DFT results

crystal & symmetry & system & theory & remark & result \\
\hline
Hf2NbGa2 & P4/mbm & on the lattice of Ta2NbGa2 & r²SCAN & - & DOS within ~0.2 eV of E$_{F}$ 0.705 states/eV per atom; G$_{H}$ 117.1 GPa; Young's modulus E in the Hill approximation 296.7 GPa; stiffness matrix element C11 363.4 GPa; stiffness matrix element C12 136.6 GPa; stiffness matrix element C13 157.4 GPa \\
monoclinic Lu$_{3}$ZrRu$_{4}$ & C2/m & - & r²SCAN & - & density 11.84 g/cm^3; average nearest-neighbour interatomic distance 2.810 angstrom; lattice constant a 9.332 angstrom; lattice parameter b 6.596 angstrom; unit cell dimension c 10.40 angstrom; lattice parameter β (conventional cell) 116.6 ° \\
tetragonal Ir$_{5}$Sn$_{2}$ & P4/mmm & - & GGA-PBEsol & - & density 16.89 g/cm^3; average nearest-neighbour interatomic distance 2.731 angstrom; lattice constant a 3.947 angstrom; unit cell dimension c 7.564 angstrom; average distance from the Ir site to its first coordination shell 2.754 angstrom \\
MnZnGa4O8 & F-43m & +2% biaxial strain in the (111) plane, other dimensions held & GGA-PBEsol & doubtful & harmonic mean of the directional hole effective masses 3.626 m_0 \\